At the r2SCAN level, C on Si's site next to C on Si's site in 3C-SiC (F-43m) (3C polytype, charge +2, Cs symmetry, local vibrational mode: the 3rd highest of 6) (remark: the structure may be metastable in r2SCAN; may lie within the host's longitudinal optical band) shows a harmonic frequency ω of 1000 1/cm and a harmonic frequency with both ¹²C atoms of the defect replaced by ¹³C of 980 1/cm.

According to r2SCAN+rVV10, GaN(10-10) with 1.0 × 10¹⁴ OH cm⁻² replaced by Cl, starting from one OH per top Ga and one H per top N (0.99 nm² cell) has a ΔE_vac vs. the unmodified surface (referenced to the potential deep in the slab) of 0.26 eV.

At the r2SCAN on HSE06 geometries level, a substitutional sulfur impurity at the oxygen site neighboring a substitutional titanium impurity at the hafnium site in monoclinic HfO2 (P21/c) (charge +1, spin 1/2, on the O site with 3 Hf at a mean 2.08 Å, about C1 symmetry, nucleus: Ti with 6 O at 1.87 to 2.45 Å and 1 S at 2.32 Å, part of the defect, 2.32 Å from the atom with the most spin) (remark: not checked against measurements; this charge is never the stable one) shows a ⁴⁷Ti quadrupolar coupling constant of -36.9 MHz.

According to r2SCAN, migration of the As_N–V_N pair in WC-type NTa (path: the lowest for long-range travel within one plane) (remark: a doubtful electronic state; not checked against measurements) has a migration barrier of 5.30 eV.

According to ωB97M(2) with measured sublimation enthalpies, the reaction MoCp2Cl2(g) + 2 SiH(CH3)3(g) → Mo(s) + 2 SiCl(CH3)3(g) + 2 CpH(g) (remark: the same calculation in ωB97M-V missed its lab check) has a ΔH(298 K) of reaction of -0.87 eV.

At the ωB97X-D3(BJ) level, the gas-phase protolysis Sc(Me-amd)Cp2 + HCOOH → Sc(Me-amd)(HCOO)Cp + CpH (Me-amd: N,N'-dimethylacetamidinate) shows a ΔS_rxn at 298 K and 1 bar of 8.1 J/(mol K) and a ZPE contribution to the enthalpy of reaction of -3.9 kJ/mol.

According to r2SCAN, Pd at the Σ9 (111)/(-1-15)[1-10] asymmetric tilt grain boundary in fcc Cu (substituting for Cu 1.2 Å from the boundary plane, one solute atom per 1.00 nm²) (remark: this method missed its lab check) has an energy of the segregated solute minus that of the solute on a substitutional site in bulk Cu of -0.19 eV.

According to BEEF-vdW on rev-vdW-DF2 geometries, an ordered monolayer of the carboxylic acid C5H10O2 (R-COOH → RCOO* + ½ H2, R = butyl) on bare CoSi2(111), ending in a Si-Co-Si trilayer (remark: not checked against measurements; a small difference, which magnifies errors) has a differential reaction energy per molecule from 3.28 to 4.10 molecules/nm² (negative = favorable) of -2.1 eV.

According to PBEsol, Ti diffusion along the (11-22)[1-100] symmetric tilt grain boundary in hcp Ru (remark: the same calculation in r2SCAN missed its lab check) has an E(substitutional Ti) − E(most stable Ti state there) of 0.00 eV and an energy of substitutional Ti paired with an Ru-site vacancy, relative to the lowest-energy Ti state there of 2.28 eV.

At the HSE06 on r2SCAN geometries level, a Ga atom (neighbours O at 1.81, 1.90, 1.92 and 2.03 Å; nearest metal Ga at 2.84 Å; 2.18 Å from the defect) at an O vacancy with one H 2.1 Å away (charge 0; as H on metal; the missing O was bonded to 2 Ga; the metals nearest to the vacant site are Ga at 1.2 Å, Ga at 2.2 Å, Ga at 3.2 Å, Ga at 3.5 Å and Ga at 3.5 Å) in non-crystalline Ga2O3 (remark: a learned potential made the glass; this form is never the stable one in HSE06) shows a local s spin magnetization inside the PAW sphere of 0.010 electrons, a p-electron spin moment of the atom within its PAW sphere of 0.016 electrons and a net spin of d character in the atom's projector augmented-wave sphere of 0.008 electrons.

According to LDA, a bilayer of GaSe-type GaInSe2 (Se-Ga-In-Se from the bottom) on SnSe2 in AbC BaaB stacking (sites lettered from the bottom, anions in capitals, strained to a common lattice) (remark: not checked against measurements) has a valence band maximum with respect to the top-surface vacuum level of -6.078 eV and a conduction band edge with respect to the vacuum level above the slab of -5.754 eV.

At the r2SCAN on r2SCAN+rVV10 geometries level, an O atom (bonded to C and Si, and to Mg of the surface; one of 4 alike) of intact adsorbed Si(OEt)4 on bare MgO(100) (coverage 0.71 per nm²) shows a ground-state q_Bader(O) of -1.39 e, a final-state partial charge on O from Bader analysis, including the charge of the core hole of -0.81 e, a Bader electrons gained by the adsorbate upon core-hole creation (overestimates the charge transfer) of 0.12 and an initial-state O 1s CLS range over like atoms (max − min) of 0.06 eV.

At the r2SCAN level, InGaZnO4 (R3m) with Mn on 11.1% of the Ga sites (1.4×10²¹ cm⁻³) (crystal with Ga and Zn in separate layers, periodic array of neutral dopants, at the undoped r2SCAN lattice, no spin-orbit coupling) (remark: not checked against measurements) shows a ΔE_CBM (doped minus undoped, host cores aligned) of 0.101 eV, an unfolded spectral weight of the conduction band minimum of 98 %, a percentage contribution of manganese to the conduction band minimum (CBM) of 1.3 % and a conduction band edge spin splitting (minority minus majority) of 0.031 eV.

According to r2SCAN+rVV10, the etch step (*Ge)GeF3 + H2O(g) → *GeH + GeF3(OH)(g) (H2O breaking the last Ge-Ge back bond; once the site has reacted with 2 F2) on (2×1)-reconstructed Ge(100) surface with each dimer atom capped by a single F (1.28 nm² cell) (remark: other bonds change too; the saddle covers only a later part of the step) has a vibrational zero-point correction to ΔE‡ with respect to the pre-reaction adsorption complex of -0.16 eV and a change in zero-point energy from the separated reactants to the transition state of -0.07 eV.

At the rev-vdW-DF2 level, an ordered monolayer of the thiol C7H8S (R-SH → RS* + ½ H2, R = benzyl) on uncoated NiAl(110) substrate (3.46 molecules per nm², 2 per cell) (remark: this kind of calculation missed its lab check; such tilts were far too large) shows an average tail tilt angle from the surface normal of 48 deg.

At the HSE06 level, a substitutional iridium impurity at the lead site in macedonite (O3PbTi) shows a minimum stable charge q_min of -1 e.

According to ωB97M-V//ωB97X-D3(BJ), gaseous CrO2(OEt) (name: ethoxodioxochromium) (remark: not checked against measurements) has an adiabatic ionization potential of 9.84 eV.

At the LAK on r2SCAN geometries level, an O atom (bonded to 2 In and 1 Zn at 1.98 to 2.15 Å) in amorphous In-Zn-O with In:Zn = 5:1 (defect-free, quenched sample 3) (remark: such values missed their lab check; a learned potential made the glass) shows a ¹⁷O quadrupolar coupling constant C_Q of 2.47 MHz.

At the r2SCAN+rVV10 level, a substitutional chromium impurity at the zinc site in ordered Mg0.5Zn0.5Se (P-4m2) (an ordered alloy) shows a shortest Cr–Se bond length, q = +1 of 2.44 Å, a magnitude of the Cr displacement from its lattice site for defect charge +1 of 0.14 Å, a shortest Cr–Se bond length, q = 0 of 2.51 Å, a magnitude of the Cr displacement from its lattice site for defect charge 0 of 0.03 Å, a shortest Cr–Se bond length, q = -1 of 2.57 Å and a magnitude of the Cr displacement from its lattice site for defect charge -1 of 0.03 Å.

At the binary-encounter-Bethe (BEB) theory on G0W0 levels//ωB97X-D3(BJ) level, gaseous SiMe(SH) (name: methyl(sulfanyl)silicon) (remark: not checked against measurements) shows a total cross section for ionization by electron impact at 10 eV of 0.318 Å², a total cross section for ionization by electron impact at 12 eV of 1.15 Å², a total cross section for ionization by electron impact at 15 eV of 2.75 Å², a total cross section for ionization by electron impact at 20 eV of 5.61 Å², a total cross section for ionization by electron impact at 30 eV of 9.13 Å² and a total cross section for ionization by electron impact at 50 eV of 11.3 Å².

According to HSE06, an O vacancy near the interface of HfO2/SiO2 on Si(001) (2.8 Å into the amorphous HfO2 from interface 3, the second interface of SiO2 with HfO2, at a site bonded to 4 Hf, Fermi level at the VBM of Si, against O2 molecules) (remark: one site in one model; a nearby site is lower; a lower state of another sort isn't counted; not checked against measurements) has a formation energy, charge state +1 of 5.90 eV.

At the r2SCAN level, an O atom (bonded to 2 In and 1 Ga; 2.44 Å from the defect) at interstitial H (charge +1; as a hydroxyl; nearest metals In at 2.5 Å, In at 2.6 Å, In at 2.7 Å, Ga at 2.8 Å and Ga at 2.8 Å) in amorphous In-Ga oxide (In:Ga = 1:1) (remark: such values missed their lab check; a learned potential made the glass; includes a lasting rearrangement of the glass) shows a ¹⁷O quadrupolar coupling constant C_Q of 4.07 MHz and a quadrupolar asymmetry parameter η_Q of 0.75.

According to transition-state theory on ωB97M-V//r2SCAN+rVV10, the reaction O-Ta(NMe2)4* + H2O → O-Ta(NMe2)3(OH)* + HNMe2 (co-reactant's ligand exchange; following O-H* + Ta(NMe2)5 → O-Ta(NMe2)4* + HNMe2; the grafted Ta is bonded to one O and one OH of the surface) on amorphous Ta2O5 with 4.7 OH per nm² (1.27 nm² cell) (remark: r2SCAN+rVV10 missed its lab check on barriers; a barrierless path may exist; one patch of a glass that a learned potential made; the products lie above the transition state) has a log₁₀ of the rate of crossing the barrier from the gas, per free site, in s⁻¹, at p = 1 Torr and T = 100 °C of 2.0, a log₁₀ of the rate of crossing the barrier from the gas, per free site, in s⁻¹, at p = 1 Torr and T = 200 °C of 1.9, a log₁₀ of the rate of crossing the barrier from the gas, per free site, in s⁻¹, at p = 1 Torr and T = 300 °C of 1.9 and a log₁₀ of the rate of crossing the barrier from the gas, per free site, in s⁻¹, at p = 1 Torr and T = 400 °C of 1.9.

According to LC-ωPBE-D3(BJ)/SMD//B3LYP-D4, the cleavage of the SiF2-Si backbond by NH2O⁻ in water on an edge of the H-capped Si10 cage model of Si(100) (3 further explicit waters, etchant at 1 mol/L, associative path) (remark: this method missed its lab check; the change with temperature is unreliable) has a log10 k (Eyring, per bond, k in s⁻¹, 80 °C, 1 M etchant) of 6.9.

At the RPBE on rescaled rev-vdW-DF2 geometries level, O at a subsurface interstitial site of the Si/Ti-terminated Ti5Si3(0001) surface (2.1 O atoms/nm², most stable site 2.15 to 4.3 Å deep) (remark: the same calculation in rev-vdW-DF2 missed its lab check on pure metals) shows a ΔE_abs of O vs. gas-phase H2O − H2 (negative = exothermic) of -2.70 eV and an energy relative to adsorbed O of 0.00 eV.

At the HSE06 (partly with r2SCAN force constants) + T-matrix and Boltzmann transport level, a substitutional silver impurity at the indium site in GaInO4Zn (R3m) (ordered model, neutral, 2 unpaired electrons, 1e20 defects/cm³, averaged over directions) (remark: the same calculation in r2SCAN missed its lab check; leaves out scattering by the defect's spin or reorientation; the change in the bonds probably reaches beyond the atoms calculated; the real, disordered material conducts heat much less well) shows a lattice thermal conductivity κ_L at 300 K in the mass-only approximation for defect scattering of 24.6 W m⁻¹ K⁻¹ and a lattice thermal conductivity κ_L at 300 K including only the force-constant perturbation of the defect of 23.4 W m⁻¹ K⁻¹.

According to DD-PBE0 on HSE06 geometries, Fe on Ge's site in rutile GeO2 (P42/mnm) (charge 0, spin 1, about D2h symmetry, nucleus: Ge with 6 O at 1.87 to 1.91 Å, 2.86 Å from the atom with the most spin, mean of 2 alike) has a germanium-73 quadrupole coupling constant (QCC) of 20.1 MHz and a spin density integrated over the atom's Voronoi cell of -0.001 electrons.

At the LAK ΔSCF on r2SCAN geometries level, a Zn atom (neighbours O at 1.90, 1.95, 2.01 and 2.11 Å; nearest metal Zn at 3.18 Å; 3.47 Å from the defect) at interstitial H (charge +1; as a hydroxyl; nearest metals Ga at 2.5 Å, Zn at 2.5 Å, Zn at 2.8 Å, Ga at 3.0 Å and Zn at 3.3 Å) in amorphous Ga-Zn-O with Ga:Zn = 1:2 (remark: not checked against measurements; a learned potential made the glass; includes a lasting rearrangement of the glass; without the cell's charged background, about 0.2 eV higher per unit of positive charge) shows a Zn 2p core-level binding energy shift relative to the Zn average in the defect-free film of -0.16 eV.

At the PBEsol on r2SCAN+rVV10 geometries level, a free-standing (001) film of 6 cation layers cut from monoclinic (P21/c) HfO2 (2×1 cell, bare, doped with 1 Y for Hf and 1 interstitial H per 53 Å² cell, dopants in the outermost cation layer) (remark: not checked against measurements) shows an E_sol (bixbyite Y2O3 and H2O consumed, monoclinic HfO2 released) of -1.638 eV per Y and a change in E_vac(dopant side) − E_vac(far side) due to doping of -0.63 eV.

According to B3LYP-D4/C-PCM, the third intermediate in the aqueous cleavage of the Si-N bond of SiF3-N(SiH3)2 (a cluster model of silicon nitride) by HF2⁻ (6 further explicit waters, etchant at 1 mol/L, associative path; at this point: adduct) has a Si–N distance to the leaving group of 1.987 Å.

At the r2SCAN level, Cl_i diffusion in Ni2Si (Pnma) (at the highest saddle for diffusion along [010], Cl next to 6 Ni and 3 Si, host Si displaced off the lattice sites) shows a lower Cl vibrational frequency ħω normal to the jump path in a rigid host lattice of 43 meV and a vibrational quantum of Cl for the higher of two modes orthogonal to the reaction coordinate (rigid host) of 51 meV.

According to r2SCAN, an O atom (bonded to 4 Zn; 3.87 Å from the defect) at interstitial H (charge +1; as a hydroxyl; nearest metals Zn at 2.4 Å, Ga at 2.5 Å, Zn at 2.6 Å, Ga at 2.6 Å and Zn at 2.8 Å) in amorphous Ga-Zn-O with Ga:Zn = 1:5 (remark: not checked against measurements; a learned potential made the glass; without the cell's charged background, about 0.2 eV higher per unit of positive charge; with the core hole its sign may differ) has an O 1s binding energy shift in the initial-state approximation, relative to the O mean in the pristine film of -0.07 eV and an initial-state oxygen 1s core-electron binding energy minus that of the same atom without the defect of 0.14 eV.